Calculated properties

According to r2SCAN on HSE06 geometries, the Mo_Al defect in aluminum nitride (AlN) (charge +2, spin 1/2, about Cs symmetry, nucleus: Al with 4 N at 1.86 to 1.94 Å, 3.21 Å from the atom with the most spin, mean of 2 alike) (remark: the isotropic part lacks core polarization) has an isotropic ²⁷Al hyperfine coupling a of 20.4 MHz and an axial ²⁷Al hyperfine coupling b (A∥ = a + 2b) of 1.95 MHz.